Ge₅MoRh₄ (P4/mmm, #123) | PBEsol | bulk modulus: 202 GPa